When the Sc4InC2S (11-20) surface (P-6m2) (film 8.4 angstroms in thickness) is calculated with HSE06 (remark: doubtful), the electronic density of states near the Fermi level (within about 0.2 eV) is 0.307 states/eV per atom.
When MnB2GeO6 (R-3) is calculated with TASK, the computed largest spacing between adjacent energy levels near the Fermi level is 4.363 eV and the computed occupied-unoccupied gap is 4.363 eV.
We ran HSE06 on the K2PdS2 (010) surface (Cmc21) (film 5.7 angstroms in thickness) and found that its EA is 1.3 eV.
When the CaZn2AlSi (010) surface (Imm2) (film 12.3 angstroms in thickness) is calculated with HSE06 (remark: doubtful), the electronic density of states near the Fermi level (within about 0.2 eV) is 0.239 states/eV per atom.